Simulation summary

monoclinic LaTaON2 (C2, No. 5) by DFT (r2SCAN) → magnetization M 0.0 μB per atom